one indium atom on an unsupported 1H-MoS₂ monolayer with two neighbouring sulfur vacancies on the upper side by r2SCAN+rVV10 (remark: not checked against measurements) → barrier to pass through the sheet from where it lands (from above) 4.82 eV, barrier to pass through the sheet from where it lands (from below) 4.48 eV
single Cu atom on freestanding graphene containing a C monovacancy at 4% biaxial tension by rev-vdW-DF2 on r2SCAN+rVV10 geometries (remark: not checked against measurements; leaving the opening costs more) → barrier to pass through the sheet from where it lands 0.58 eV
one Pd atom on free-standing monolayer 1H-MoSe2 with a vacancy of one Mo and three of its Se neighbours (cut from the upper face) by HSE06+rVV10 on r2SCAN+rVV10 geometries (remark: not checked against measurements; leaving the opening costs more; this method shows no barrier at that structure) → barrier to pass through the sheet from where it lands (from below) -0.03 eV
single Zn atom on freestanding 1H-MoS₂ monolayer with one S vacancy in the top S layer by RPBE on r2SCAN+rVV10 geometries (remark: not checked against measurements; assumes that the spin changes freely) → barrier to pass through the sheet from where it lands (from above) 4.92 eV, barrier to pass through the sheet from where it lands (from below) 4.77 eV